Within r2SCAN meta-GGA, NbPt [Pmma] (-0.8% uniaxial strain along [001]) is found to have an electronic density of states near the Fermi level (within about 0.2 eV) of 0.814 states/eV per atom, an average Fermi velocity of 4.278 10⁵ m/s, a strain energy per atom of 1.049 meV per atom and a stress along the uniaxial loading direction (positive for tension) of -2.633 GPa. LaYSn$_2$ [Amm2, orthorhombic] was studied in optPBE-vdW, where its electronic density of states near the Fermi level (within about 0.2 eV) equals 0.723 states/eV per atom and its average Fermi velocity equals 3.418 10⁵ m/s.